First-principles data

With PBEsol on r²SCAN+rVV10 geometries, we obtain for a free-standing ZrO2 slab (parent phase: polar orthorhombic Pca21, orientation: (111), cation layers: 6) (polar axis c, 1 OH⁻ on the positive face and 1 H⁺ on the negative face, with 2 Y for Zr and 1 O vacancy per 46 Å² cell, dopants in the outermost cation layer at the negative face) (remark: not checked against measurements; includes a lasting rearrangement of the host) an E_sol (from bixbyite Y2O3, releasing m-ZrO2) of -0.407 eV per Y.
With LDA on r²SCAN+rVV10 geometries, we obtain for an isolated slab with 6 metal-atom layers built from bulk P21/c HfO2 in the (-111) orientation (clean surfaces, 2 Y substituting for Hf and 1 O vacancy per 44 Å² cell, dopants in the central layers) (remark: not checked against measurements) an E_sol (from bixbyite Y2O3, releasing m-HfO2) of 0.730 eV per Y and an absolute difference in vacuum-level step between the doped and undoped films of 0.47 eV.
Calculations on a free-standing (-111) film of 6 cation layers cut from monoclinic (P21/c) Hf0.5Zr0.5O2 (Hf and Zr in alternate planes, 2×1 cell, bare, doped with 2 Y for Hf and 1 O vacancy per 88 Å² cell, dopants in the middle layers) with LDA on r²SCAN+rVV10 geometries (remark: not checked against measurements) yield an E_sol (from bixbyite Y2O3, releasing m-HfO2) of 0.687 eV per Y and an absolute difference in vacuum-level step between the doped and undoped films of 0.16 eV.